{"formula": "WO2", "sg": "#60", "xc": "r2SCAN+rVV10", "luminous transmittance in daylight (10 nm film) [%]": 58, "localized surface plasmon resonance quality factor −ε_1/ε_2 at 1550 nm": 0.00, "reflectance at 1550 nm [%]": 48, "difference in %R between polarizations (λ = 1550 nm) [points]": 30}
{"formula": "Pu2C3-type Y2C3", "xc": "DFT-r2SCAN", "luminous transmittance in daylight (10 nm film) [%]": 48, "localized surface plasmon resonance quality factor −ε_1/ε_2 at 633 nm": 0.97, "reflectance at 633 nm [%]": 67, "difference in %R between polarizations (λ = 633 nm) [points]": 0}
{"formula": "ZrTe3", "sg": "#63", "xc": "r2SCAN+D4", "luminous transmittance in daylight (10 nm film) [%]": 25, "width of the photon-energy interval showing hyperbolic behaviour [eV]": 0.70, "chroma": 6, "color coordinate L*": 76, "CIELAB a*": -4, "yellowness (b*)": 4}